Simulation summary

Calculations on the (110) surface of zinc-blende FeN (F-43m) (6.0 Å film) with DFT (PBE) (remark: doubtful) yield a mean nearest-neighbor separation of 1.785 Å, a vertical distance between the film's topmost and bottommost nuclei of 4.602 Å and a closest atom–atom distance of 1.753 Å.
Calculations on the tetragonal Li3AgCl3Br(100) surface (No. 107) (5.2 Å slab) with DFT (PBE) yield a mean nearest-neighbor separation of 2.434 Å, a vertical distance between the film's topmost and bottommost nuclei of 3.050 Å and a closest atom–atom distance of 2.344 Å.
Calculations on the hexagonal HfMoN2(11-20) surface (No. 187) (9.0 Å slab) with DFT (PBEsol) yield a mean nearest-neighbor separation of 2.040 Å, a vertical distance between the film's topmost and bottommost nuclei of 7.670 Å and a closest atom–atom distance of 1.996 Å.
With DFT (PBE), we obtain for the monoclinic MnPd4Zn(010) surface (No. 11) (4.1 Å slab) (remark: not the ground state) a mean nearest-neighbor separation of 2.577 Å, a vertical distance between the film's topmost and bottommost nuclei of 2.444 Å and a closest atom–atom distance of 2.521 Å.